First-principles data

Mo4ZrN4 (I4/m) by HSE12s → DOS within ~0.2 eV of EF 0.337 states/eV per atom
In3P2As (Immm) by mBEEF → volume per atom 21 A^3/atom
TaV₃O₈ (R3̄, No. 148) by PBEsol → DOS within ~0.4 eV of EF 0.593 states/eV per atom, spin polarisation near the Fermi level 97.41 %, VRH shear modulus G 78.57 GPa, Hill-averaged Young's modulus 214.9 GPa, C11 411.1 GPa, C12 182.1 GPa
Nb₃Ru (Pm3̄n, No. 223), -0.5% [111] uniaxial strain by r2SCAN → computed Eg 0.0 eV
BaTiP₂ (R3̄m, No. 166) by PET-OMat-S (machine-learned potential) → C44 54.57 GPa, ν (Hill average) 0.264, longitudinal acoustic velocity (polycrystalline average) 5.212 km s⁻¹, speed of sound (shear waves, polycrystal) 2.950 km s⁻¹, θD from elastic constants 343.5 K
ScTe₃ (Cmcm, No. 63) by rev-vdW-DF2 → DOS within ~0.2 eV of EF 0.298 states/eV per atom
MnPt2Co3 (C2/m), +0.75% uniaxial strain along [010] by r2SCAN → computed Eg 0.0 eV
Rb₂TiWN₄ (I4̄, No. 82) by PBEsol (remark: doubtful: the cell is unstable against strain in DFT) → C44 0.86 GPa, ν (Hill average) 0.411